First-principles data

Compound & System & Functional & Remark & Maximum atomic displacement d$_{max}$ in the host [Å] & Energy cost of distorting the host lattice [eV] \\
\hline
transition state for S diffusion into the stepped Ir(211) surface & S coverage 1.4 atoms/nm², between the most stable surface site and the most stable subsurface site up to 2.15 Å deep & rev-vdW-DF2 & the saddle leads to a state with a displaced host atom & 1.66 & 3.36 \\